Calculated properties

1. β-Si3N4 (0001) facet functionalized with NH2 at 6.0/nm² and NH at 6.0/nm², F atom (bonded to N of the surface) of reacted F2 (split into FH2N (with NH2 from the slab, with no bond to the surface) and F (on Si)), coverage 0.67 per nm²: r2SCAN ΔSCF on r2SCAN+rVV10 geometries (remark: its lab check passed, but had no case like this; other products may be lower; less sure, as electrons probably drifted into a level that the hole pulls down) BE(F 1s) relative to E_vac of the surface prior to adsorption (single-line experimental calibration) 690.46 eV